Crystal & Symmetry & Method & Result \\
\hline
AuPtSn2 & P-3m1, trigonal & r2SCAN meta-GGA & average Bader charge of Pt -0.98 e; average Bader charge of Au -0.63 e; average Bader charge of Sn 0.81 e \\
AsMg5Rh6 & Immm, orthorhombic & r2SCAN meta-GGA & absorption cross section per unit volume of a small sphere in water from 400 to 700 nm 19 μm²/μm³; absorption cross section per unit volume of a small sphere in water from 700 to 1350 nm 6.4 μm²/μm³ \\
Th2O(PO4)2 & Cmce & HSE06 hybrid DFT & calculated band gap 6.95 eV \\
ScTaRu2 & Pmma & r2SCAN meta-GGA & interband ε_2 averaged over 800–2500 nm 27 \\